Calculated properties

Within WC, LuGaSn<sub>2</sub> (space group P4/nmm) is found to have a DOS near E<sub>F</sub> (about ±0.2 eV) of 0.419 states/eV per atom.
Within PET-MAD-S 1.6 (machine-learned potential), Y<sub>2</sub>AuCu (space group Pmc2<sub>1</sub>) is found to have a softest optical mode frequency at q = 0 (negative if unstable) of 59.41 cm^-1.
LaMoO<sub>4</sub> (space group I4<sub>1</sub>/amd) (lattice fixed to that of GdMoO<sub>4</sub>) was studied in DFT (r2SCAN), where its DOS near E<sub>F</sub> (about ±0.4 eV) equals 0.252 states/eV per atom, its spin polarization ratio near the Fermi energy equals 95.05 % and its highest spin moment of any atom equals 0.735 Bohr magnetons.
Within rVV10, C<sub>14</sub>H<sub>8</sub>Se<sub>2</sub> (space group P2<sub>1</sub>/c) (remark: doubtful: two programs disagree under rVV10) is found to have an effective mass of electrons of 2.12 m₀.
HfVCSi (space group R3m) was studied in SevenNet-l3i5 (machine-learned potential), where its mean atomic volume equals 13 Å3/atom.
Within GAM, BaVH6 (space group R-3) (remark: doubtful) is found to have a mean atomic volume of 13 Å3/atom.
Within MACE-MPA-0 (machine-learned potential), V2Mn3CoGe2 (space group R3m) is found to have a softest optical mode frequency at q = 0 (negative if unstable) of 138.3 cm^-1.
VMo<sub>2</sub> (space group I4/mmm) was studied in hybrid DFT (HSE06), where its DOS near E<sub>F</sub> (about ±0.2 eV) equals 0.368 states/eV per atom and its average band velocity magnitude at E<sub>F</sub> equals 8.551 10⁵ m/s.
Within DFT (PBEsol), Pb<sub>2</sub>SnZn<sub>2</sub>Se<sub>5</sub> (space group I4mm) is found to have a DOS near E<sub>F</sub> (about ±0.2 eV) of 0.158 states/eV per atom.
Within DFT (PBEsol), CsMg<sub>4</sub>SbAs<sub>2</sub> (space group P4/mmm) (+2% equibiaxial strain in (100), other strain components zero) (remark: doubtful: two programs disagree under PBEsol) is found to have a directional harmonic mean hole mass ⟨1/m<sub>h</sub>*⟩⁻¹ of 0.421 m₀.
Within DFT (PBEsol), ScCuTe<sub>2</sub> (space group R-3m) (remark: without LO-TO splitting) is found to have a top zone-centre optical mode of 221 cm^-1.
MnPt (space group Pmma) was studied in optB88-vdW, where its DOS near E<sub>F</sub> (about ±0.4 eV) equals 0.641 states/eV per atom and its highest spin moment of any atom equals 3.629 Bohr magnetons. Experiment gives MnPt (P4/mmm) an ordered moment of 4.3 μB (for Mn, atomically ordered).
Within DFT (PBEsol), Hf<sub>2</sub>Ta<sub>7</sub>C<sub>6</sub> (space group P1) is found to have an enthalpy of formation of -0.7 eV/atom.
Within PBEsol+DMFT, Ta<sub>7</sub>Ni (space group I4/mmm) is found to have a maximum long-time d-shell magnetic moment in the paramagnetic phase of 0.056 Bohr magnetons, a largest instantaneous d-shell moment m<sub>inst</sub> of 1.084 Bohr magnetons and a quasiparticle mass renormalisation of 1.026.
Within DFT-LDA, Kr (space group P63/mmc) is found to have a directional harmonic mean hole mass ⟨1/m<sub>h</sub>*⟩⁻¹ of 1.488 m₀.
Within r2SCAN+D3(BJ), C<sub>5</sub>H<sub>3</sub>Br<sub>2</sub>N (space group Fmm2) is found to have a ρ of 2.485 g/cm^3, a mean distance to the closest neighbouring atom of 1.297 Å, a length of lattice vector a of 6.557 Å, a cell parameter along the b axis of 15.89 Å, a cell parameter along the c axis of 6.076 Å and an average Br-site bond length (first coordination sphere) of 1.910 Å.